DFT results

| formula | symmetry | theory | remark | E_form [eV/atom] |
|---|---|---|---|---|
| Mg3ZnO4 | P-6m2 | RPA@r2SCAN | - | -2.67 |
| CdMg2S3 | Cc | PET-OMAD-S (machine-learned potential) | - | -1.16 |
| TiTaMnIr | F-43m | RPA@PBEsol | doubtful: it includes the strain energy of another functional's geometry | -0.50 |
| Hf2VS3Te3 | P3m1 | r2SCAN+rVV10 | - | -1.17 |